First-principles data

## Si, Au(Si)-H(i) complex, charge -1, spin 1/2, about C1 symmetry, nucleus: Si with 4 Si at 2.36 to 2.37 Å, 3.81 Å from the atom with the most spin
HSE06 results
remark: the isotropic part lacks core polarization
²⁹Si principal hyperfine coupling constant (smallest in magnitude): -21.8 MHz
middle principal silicon-29 HFC value by magnitude: -22.5 MHz
²⁹Si A-tensor eigenvalue of greatest magnitude: -35.7 MHz